amorphous InGaZnO4, O atom (bonded to 1 In, 1 Ga and 1 Zn at 1.93 to 2.09 Å), defect-free, quenched sample 2 by r2SCAN with semicore states (remark: such values missed their lab check; a learned potential made the glass) => oxygen-17 quadrupolar coupling C_Q 3.27 MHz
amorphous HfO2 substrate (OH density 6.7/nm²) after the Ru(EtCp)2 precursor chemisorbs on O-H* and loses one ligand as EtCpH to leave O-Ru(EtCp)*, H2 adsorbed, cell footprint 1.19 nm², gas pressure set to 10 Pa by transition-state theory on ωB97M-V//r2SCAN+rVV10 (remark: not checked against measurements; one patch of a glass that a learned potential made; the adsorbed molecule has a nearly broken bond; the reference surface relaxed to a lower form) => log10 θeq of the intact molecule at 250 °C, neglecting reactions -8.7
gas-phase dissociative ionization e⁻ + MoEtCl → MoCl⁺ + C2H5 + 2 e⁻ by ωB97M-V//ωB97X-D3(BJ) (remark: not checked against measurements) => 0 K thermochemical limit for the reaction 10.46 eV
NH3 adsorbed on bare GaN(10-10), coverage 1.01 per nm², intact by r2SCAN+rVV10 => adsorbate charge state from Bader charge analysis (net charge, electron gain negative) 0.10 e, adsorption-induced vacuum level shift -0.92 eV
intermediate in the aqueous oxidation of the Si-Ge bond of Si(GeH3)(OH)2-GeH3 (a cluster model of SiGe) by ClO⁻, 3 further explicit waters, etchant at 1 mol/L, multistep oxidation; at this point: adduct by B3LYP-D4/C-PCM => silicon–germanium separation along the bond to the leaving group 2.433 Å
second transition state in the aqueous cleavage of the Si-F bond of Si(OSiH3)(OH)2-F (a cluster model of fluorinated SiO2) by water, 3 further explicit waters, in pure water, associative path; at this point: H transfer by B3LYP-D4/C-PCM => silicon–fluorine separation along the bond to the leaving group 1.719 Å, absolute value of the imaginary frequency 385 cm-1
silicon (Si) in Fd-3m, No. 227, Pd_i at the (111) ESF, q = 0, with respect to the lowest-energy site in the bulk by HSE06 on r2SCAN geometries (VASP) (remark: not checked against measurements) => site energy at 2.1 Å from the fault center with 6 Si neighbors -0.047 eV
reaction Ni(CH3CH(CH2)CH3)Cl* + H* → NiCl* + CH3CH(CH3)CH3* on Al/Ni-terminated NiAl(110) by rev-vdW-DF2 (remark: this method puts whole depositions too far uphill) => ΔE of reaction with adsorbates at infinite separation -0.25 eV